Crystal	Symmetry	Method	Bulk-to-shear modulus ratio	vl [km s⁻¹]	Transverse acoustic velocity [km s⁻¹]	Mean sound speed [km s⁻¹]	T_Debye [K]	Minimum lattice contribution to the thermal conductivity [W/(m·K)]
Sr2BiInO6	P21/c	r2SCAN meta-GGA	2.07	5.64	3.05	3.41	419	1.1